At the DFT-HSE06 level, RbNa<sub>2</sub>Au<sub>3</sub>BiP [R3m] (remark: doubtful: two programs disagree under PBEsol) shows a mean P-site bond distance (CN = 3) of 2.397 Å.